Computed values

InAsTe3 (Cm, monoclinic), no spin by r2SCAN+rVV10 → ρ 6.22 g/cm3, cohesive energy E_c 2.80 eV per atom
SrPd (Pm-3m, cubic) by r2SCAN+rVV10 → formation energy per atom -0.51 eV per atom
Cu2BeSiS4 (I-42m), (001) surface by DFT-r2SCAN → surface formation energy 0.69 J/m^2
Zr5CuBi3 (P63/mcm, hexagonal), (11-20) facet by r2SCAN+rVV10 → surface formation energy 1.47 J/m^2
Cu2SiTe2Se (Cmc21), (100) surface by DFT-r2SCAN → surface formation energy 0.20 J/m^2
ZnAlAsSe (R3m) by DFT-r2SCAN → V/N 22.8 Å³ per atom
Ca4PBr5 (C2/m, monoclinic) by DFT-r2SCAN → ρ 3.19 g/cm3, decomposition energy ΔE_d (compound minus competing phases) 2 meV per atom, cohesive energy E_c 3.97 eV per atom
Sc3HfSi8 (Pmm2, orthorhombic) by Eliashberg theory (on r2SCAN's linear response, with PBEsol's spin-orbit correction) → λ × mean-squared phonon energy from r2SCAN (SOC correction included, if any) 309 meV², logarithmic average phonon frequency ω_log in r2SCAN, including any spin-orbit correction 26.0 meV
CuV2O6 (P-1, triclinic), gap: own, wavelength: 193, period: 100, width: 30, height: 150 by r2SCAN+U, with independent particles → optical constant n of the film at a wavelength of 193 nm 1.80, imaginary part of the film's refractive index at 193 nm 1.54
CaMnSe2 (P-4m2, tetragonal) by DFT-r2SCAN → formation energy per atom -1.44 eV per atom
L10 TiGa, (110) facet by DFT-r2SCAN → E_vac − E_F 4.08 eV
Sc3Co2ZnIn3 (P-6, hexagonal) by DFT-r2SCAN (remark: the magnetic order is undecided) → maximum on-site magnetic moment 1.13 μB, net magnetization 0.05 T, magnitude of the spin polarization at the Fermi level 20 %, ferromagnetic stabilization energy relative to the lowest competing magnetic order -9 meV per magnetic atom
BeGeAs2 (I-42d) by MPB, on r2SCAN with the gap of HSE06 → smallest distance between the centers of two waveguides for 1550 nm light 1054 nm
Ba2ZnWO6 (Fm-3m, cubic) by HSE06 with spin-orbit coupling where it matters, over all directions → conduction-band effective mass 1.63 m0
Rh2Cu (P-3m1) by anisotropic Eliashberg theory in r2SCAN → anisotropic Eliashberg T_c (r2SCAN, with any spin-orbit correction) 0.0 K
Li2CuSn (F-43m, cubic) by G₀W₀@r2SCAN → G0W0 electron lifetime at 2 eV 9.3 fs, G0W0 electron inelastic mean free path at 2 eV 6.4 nm, G0W0 electron inelastic mean free path at 5 eV 2.9 nm, G0W0 quasiparticle lifetime of holes 2 eV below the Fermi level 6.1 fs, inelastic mean free path (IMFP) of 2 eV holes from G₀W₀ 2.8 nm